Task: estimate the HISS result for Se on O's site in bixbyite In2O3 [Ia-3] (net spin 1 μB at charge +1 and 0 μB at charge 0) (remark: one charge is never the lowest (negative U); such barriers missed their lab check, and real ones can be far lower).
Answer: height of the crossing point above the initial-state minimum in the configuration coordinate diagram, electron capture at q = +1 0.02 eV and nonradiative electron capture barrier in the Marcus approximation, charge state +1 before capture 0.06 eV

Task: estimate the HSE06 result for the Nb_Al defect in corundum (aluminum oxide) (net spin moment: 2 μB for charge 0, 3 μB for charge -1) (remark: such barriers missed their lab check, and real ones can be far lower).
Answer: height of the crossing point above the initial-state minimum in the configuration coordinate diagram, electron capture at q = 0 0.18 eV and nonradiative electron capture barrier in the Marcus approximation, charge state 0 before capture 0.16 eV

Q: What does DD-r2SCAN give for the As_N–B_Ga pair in wurtzite gallium nitride [P63mc] (net spin moment: 1 μB for charge +1, 0 μB for charge 0) (remark: from an extrapolated curve; such barriers missed their lab check, and real ones can be far lower)?
A: The classical activation energy for hole capture at charge 0, from the CC diagram is 0.06 eV.

Q: What does r2SCAN give for the P_O defect in β-gallium(III) oxide [C2/m] (O site in a shell of 4 Ga, mean radius 2.01 Å, charge states +4 and +3 with net moments of 1 μB and 0 μB respectively) (remark: it has rearranged away from the named sites; one charge is never the lowest (negative U); the same atoms are lower as another defect; an unsure charge correction; one vibration describes it poorly; from an extrapolated curve; such barriers missed their lab check, and real ones can be far lower)?
A: The height of the crossing point above the initial-state minimum in the configuration coordinate diagram, electron capture at q = +4 is 0.13 eV.

Task: estimate the HSE06 result for C on Si's site next to Sb on Si's site in diamond cubic Si [Fd-3m] (net spin 1 μB at charge 0 and 0 μB at charge -1) (remark: such barriers missed their lab check, and real ones can be far lower).
Answer: height of the crossing point above the initial-state minimum in the configuration coordinate diagram, electron capture at q = 0 0.04 eV, nonradiative electron capture barrier in the Marcus approximation, charge state 0 before capture 0.04 eV and Marcus barrier height for hole trapping at the defect with charge -1 1.12 eV

Q: What does HISS give for the N_i defect in monoclinic zirconium dioxide (net spin moment: 0 μB for charge +3, 1 μB for charge +2) (remark: such barriers missed their lab check, and real ones can be far lower)?
A: The height of the crossing point above the initial-state minimum in the configuration coordinate diagram, electron capture at q = +3 is 1.79 eV and the nonradiative electron capture barrier in the Marcus approximation, charge state +3 before capture is 1.67 eV.

Task: estimate the r2SCAN result for Si on Ga's site next to interstitial F in InGaZnO4 [P2/m] (with its cations ordered, net spin 1 μB at charge +1 and 0 μB at charge 0, in a metastable form at charge 0) (remark: the same atoms are lower as another defect; one vibration describes it poorly; one charge would lose its carrier to a band; such barriers missed their lab check, and real ones can be far lower).
Answer: height of the crossing point above the initial-state minimum in the configuration coordinate diagram, electron capture at q = +1 0.15 eV

Q: What does r2SCAN give for Sn on Y's site in cubic Y2O3 [Ia-3] (on the Y site with 6 O neighbours at a mean 2.28 Å, net spin 1 μB at charge 0 and 0 μB at charge -1) (remark: one charge is never the lowest (negative U); the host also self-traps holes; such barriers missed their lab check, and real ones can be far lower)?
A: The classical activation energy for hole capture at charge -1, from the CC diagram is 0.61 eV and the Marcus barrier height for hole trapping at the defect with charge -1 is 0.48 eV.

Q: What does r2SCAN give for the F_Te defect in zinc-blende cadmium telluride [F-43m] (net spin moment: 1 μB for charge 0, 0 μB for charge -1) (remark: one charge is never the lowest (negative U); it has rearranged away from the named sites; one vibration describes it poorly; from an extrapolated curve; such barriers missed their lab check, and real ones can be far lower)?
A: The classical activation energy for hole capture at charge -1, from the CC diagram is 0.08 eV.

Task: estimate the r2SCAN result for the Ba_Hf–H_i pair in baddeleyite-type hafnia (net spin moment: 0 μB for charge +1, 1 μB for charge 0) (remark: one charge is never the lowest (negative U); the carrier changes its orbital on the way; the host also self-traps holes; from an extrapolated curve; such barriers missed their lab check, and real ones can be far lower).
Answer: classical activation energy for hole capture at charge 0, from the CC diagram 0.63 eV and Marcus barrier height for hole trapping at the defect with charge 0 0.72 eV

Task: estimate the HISS result for the H_i defect in cubic boron nitride (μ_tot(q = 0) = 1 μB, μ_tot(q = -1) = 0 μB, q = 0 in a metastable atomic configuration) (remark: such barriers missed their lab check, and real ones can be far lower).
Answer: height of the crossing point above the initial-state minimum in the configuration coordinate diagram, electron capture at q = 0 0.89 eV, nonradiative electron capture barrier in the Marcus approximation, charge state 0 before capture 0.06 eV and Marcus barrier height for hole trapping at the defect with charge -1 0.90 eV

Q: What does r2SCAN give for Al on Si's site next to interstitial F in alpha-quartz SiO2 [P3221] (net spin 0 μB at charge 0 and 1 μB at charge -1) (remark: the same atoms are lower as another defect; a lower electronic state was found; the carrier changes its orbital on the way; one vibration describes it poorly; such barriers missed their lab check, and real ones can be far lower)?
A: The classical activation energy for hole capture at charge -1, from the CC diagram is 0.07 eV.

Q: What does r2SCAN give for the V_Ti defect in rutile titanium dioxide [P42/mnm] (net spin moment: 2 μB for charge 0, 1 μB for charge -1) (remark: one charge is never the lowest (negative U); one vibration describes it poorly; depends on the cell's size; from an extrapolated curve; such barriers missed their lab check, and real ones can be far lower)?
A: The height of the crossing point above the initial-state minimum in the configuration coordinate diagram, electron capture at q = 0 is 0.01 eV and the nonradiative electron capture barrier in the Marcus approximation, charge state 0 before capture is 0.01 eV.

Task: estimate the HISS result for the Ir_C defect in cubic diamond (carbon) (net spin moment: 1 μB for charge 0, 0 μB for charge -1) (remark: from an extrapolated curve; such barriers missed their lab check, and real ones can be far lower).
Answer: height of the crossing point above the initial-state minimum in the configuration coordinate diagram, electron capture at q = 0 0.36 eV

Task: estimate the HISS result for F on O's site next to a vacancy of Zn in wurtzite ZnO [P63mc] (net spin 2 μB at charge +1 and 1 μB at charge 0) (remark: from an extrapolated curve; such barriers missed their lab check, and real ones can be far lower).
Answer: height of the crossing point above the initial-state minimum in the configuration coordinate diagram, electron capture at q = +1 0.43 eV

Task: estimate the r2SCAN result for the N_O defect in rutile tin dioxide (μ_tot(q = +4) = 1 μB, μ_tot(q = +3) = 2 μB, q = +3 in a metastable atomic configuration) (remark: it has rearranged away from the named sites; the same atoms are lower as another defect; one charge is never the lowest (negative U); such barriers missed their lab check, and real ones can be far lower).
Answer: classical activation energy for hole capture at charge +3, from the CC diagram 0.08 eV